Q: What does r2SCAN+rVV10 give for hexagonal VMnCaTe3 (P-6m2)?
A: The calculated minimum vertical gap between the valence and conduction bands is 1.33 eV.

Task: estimate the HSE06 hybrid DFT result for monoclinic stannous sulfate (P21/m).
Answer: calculated minimum vertical gap between the valence and conduction bands 5.38 eV